| Formula | Space group | Case | Method | Mean density of states in a window of roughly ±0.4 eV centred on E$_F$ [states/eV per atom] |
|---|---|---|---|---|
| Al$_8$Co$_3$Ir$_5$ | Amm2 | under biaxial strain of +1% in the (100) plane | PBE | 0.306 |